Crystal, System, Method, Remark, Result
Pt3Ga on Si(001), -, r²SCAN, -, interfacial energy γ -1.03 J m⁻²
"F-43m InAs(100) on I-42d CdSnAs2(100), fit 3", -, r2SCAN+rVV10 with dielectric-dependent hybrid r2SCAN band edges, not checked against measurements, VBO (InAs − CdSnAs₂) -0.05 eV; CBO (InAs − CdSnAs₂) 0.05 eV
TaNi₃ on top of CdTe(001), -, r2SCAN with HSE06 band edges, this method failed its lab check, φBn 0.49 eV; φBp 0.75 eV
C2/m Al2O3(100) on R-3m Sr2NI(0001), -, r2SCAN+rVV10 with HSE06 band edges, -, VBO (Al₂O₃ − Sr₂NI) -1.80 eV; CBO (Al₂O₃ − Sr₂NI) 2.04 eV
substitutional In on Ge or Si sites at the Si₀.₇₅Ge₀.₂₅/Si(110) interface, at a coverage of 1.19 × 10¹⁴ atoms cm⁻², HSE06, the alloy is an ordered stand-in, "energy of the substitutional solute deep inside the Si region, relative to the primary interface site 0.13 eV; E(Si site, 1st atomic layer of Si₀.₇₅Ge₀.₂₅) − E(main interface site) 0.01 eV; energy for Si-site substitution in the second Si₀.₇₅Ge₀.₂₅ atomic layer with respect to the main interfacial site 0.00 eV; energy at the Si site in bulk Si₀.₇₅Ge₀.₂₅ relative to the main interface site -0.02 eV"
MgSTe (Te fraction 0.6875)/HgCdSe (Hg fraction 0.25) heterojunction on a (001) GaSb substrate, -, HSE06 + SOC, -, CBO (Hg₀.₂₅Cd₀.₇₅Se − MgS₀.₃₁₂₅Te₀.₆₈₇₅) -1.822 eV; VBO (MgS₀.₃₁₂₅Te₀.₆₈₇₅ − Hg₀.₂₅Cd₀.₇₅Se) 0.040 eV; calculated band gap Eg of MgS₀.₃₁₂₅Te₀.₆₈₇₅ 2.700 eV; calculated band gap Eg of Hg₀.₂₅Cd₀.₇₅Se 0.918 eV
Pt(111) on top of BeAl₂O₄(100), -, r2SCAN+rVV10, -, film–substrate separation 2.09 Å
Fm-3m PtSn2(110) on I-42d AgAlTe2(101), -, r2SCAN+rVV10 with HSE06 band edges, this method failed a lab check: a barrier's change between two metals on one substrate, φBn 1.13 eV; φBp 0.83 eV
Li(111) on HfS₂(0001), -, r2SCAN+rVV10, -, shortest nearest-neighbour distance across the interface 2.31 Å; interfacial dipole shift -2.27 eV
ThN(100) on La₂Zr₂O₇(110), -, r2SCAN+rVV10, -, shortest nearest-neighbour distance across the interface 2.13 Å; interfacial dipole shift 0.49 eV
"ZnTe(100)/InP(100) heterojunction, lattice match 2", -, HSE06, -, VBO (ZnTe − InP) 0.65 eV
SiGe (Ge fraction 0.15625)/SiGe (Ge fraction 0.375) heterojunction on a (001) Si substrate, -, HSE06 + SOC, -, CBO (Si₀.₆₂₅Ge₀.₃₇₅ − Si₀.₈₄₃₇₅Ge₀.₁₅₆₂₅) 0.082 eV; VBO (Si₀.₈₄₃₇₅Ge₀.₁₅₆₂₅ − Si₀.₆₂₅Ge₀.₃₇₅) -0.227 eV; calculated band gap Eg of Si₀.₈₄₃₇₅Ge₀.₁₅₆₂₅ 1.001 eV; calculated band gap Eg of Si₀.₆₂₅Ge₀.₃₇₅ 0.856 eV
ScPd on top of GaN(0001), -, r²SCAN, -, interfacial energy γ 0.72 J m⁻²
YOF(0001) on HfN(100), -, r2SCAN+rVV10, this method missed its lab check, film's static dielectric constant along the surface normal 11.3
NbB₂(101̄1) on tetragonal BaTiO₃(100), -, r2SCAN+rVV10, this method failed a lab check: work of separation, work per unit area to separate the interface into two free surfaces 1.57 J m⁻²
NiZn on top of Ga₂AsSb(110), -, r2SCAN with HSE06 band edges, this method failed its lab check, φBn 0.12 eV; φBp 0.29 eV